{"compound": "first activated complex formed as HF splits the aluminum–nitrogen bond of AlF2(H2O)-NHAl(OH)2(H2O) (a cluster mimicking AlN) in aqueous solution", "system": "3 further explicit waters, etchant at 1 mol/L, a path on which the metal first binds the new group; at this point: Al-F forms", "method": "ωB97M-V/SMD//B3LYP-D4", "Al-N Wiberg bond order (bond to the leaving group)": 0.50, "intrinsic atomic orbital charge on the central Al [e]": 1.57, "intrinsic atomic orbital charge on the leaving N [e]": -1.04, "Al-F Wiberg bond order (forming bond)": 0.11}